Simulation summary

According to r²SCAN, CuV<sub>3</sub> (space group Cmmm, orthorhombic) has a DOS within ~0.2 eV of E<sub>F</sub> of 0.883 states/eV per atom and an average band velocity magnitude at E<sub>F</sub> of 3.412 10⁵ m/s.